{"formula": "double perovskite ReMgBa2O6", "case": "species: CO2, start: crystal", "xc": "DFT (PBE)", "energy given off on taking up CO2 [eV per molecule]": 1.52, "mass that the first step takes up as CO2 [%]": 11.9}
{"formula": "Sr2YbRuO6", "sg": "P21/c", "xc": "DFT (r2SCAN)", "energy given off on taking up CO2 [eV per molecule]": 1.61, "mass that the first step takes up as CO2 [%]": 13.4}